PET-OMat-S (machine-learned potential) predicts that MnCo$_{3}$PbGa$_{3}$ (space group R3, rhombohedral) (remark: doubtful: it relaxed to a cell whose proportions differ from the given one's by over 8%) has a volume of 14.7 Å³/atom.
DFT (r2SCAN) gives WO$_{3}$ (space group Pm$\bar{3}$m, cubic) a calculated smallest direct gap of 2.028 eV. As measured, WO3 (P21/c) has a smallest direct gap of 3.5 eV (direct optical gap, photoelectrochemical).